DFT results

Within HSE06, CaNbO<sub>2</sub>N in Pmc2<sub>1</sub> is found to have an E<sub>f</sub> of -2.36 eV per atom.
ScAsO4 in Cmmm was studied in PBE, where its E<sub>f</sub> equals -2.09 eV per atom.
ZnGeAsP in I212121 was studied in r²SCAN, where its E<sub>f</sub> equals -0.25 eV per atom.
Within PBE, perovskite CsCdF3 is found to have an E<sub>f</sub> of -2.44 eV per atom.
DyTiGe in P4/nmm was studied in PBE, where its E<sub>f</sub> equals -0.69 eV per atom.
ScNi<sub>2</sub>Ge<sub>3</sub> in I4/mmm was studied in r²SCAN, where its E<sub>f</sub> equals -0.49 eV per atom.
LuYCl<sub>6</sub> in R-3 was studied in r²SCAN0, where its E<sub>f</sub> equals -2.64 eV per atom.
Na<sub>2</sub>MgBeF<sub>6</sub> in Fm-3m was studied in PBE, where its E<sub>f</sub> equals -3.03 eV per atom.
Within PBE, TiSi<sub>2</sub>O<sub>6</sub> in I4/mmm is found to have an E<sub>f</sub> of -2.85 eV per atom.
Within r²SCAN, Cs<sub>3</sub>PtO<sub>3</sub>I in P6<sub>3</sub>/m is found to have an E<sub>f</sub> of -1.38 eV per atom.
LiSbO<sub>3</sub> in Pnna was studied in r²SCAN, where its E<sub>f</sub> equals -1.85 eV per atom.
NaLiCrO3 in Fddd was studied in r²SCAN+U, where its E<sub>f</sub> equals -2.10 eV per atom.
Within r²SCAN, CrP<sub>2</sub> in C2/m is found to have an E<sub>f</sub> of -0.35 eV per atom.
Ba<sub>2</sub>La<sub>2</sub>MnW<sub>2</sub>O<sub>12</sub> in R-3m was studied in r²SCAN+U, where its E<sub>f</sub> equals -2.98 eV per atom.
BaIn2O2S2 in P-6m2 was studied in r²SCAN, where its E<sub>f</sub> equals -1.59 eV per atom.
Ca4NH5 in Immm was studied in r²SCAN, where its E<sub>f</sub> equals -0.73 eV per atom.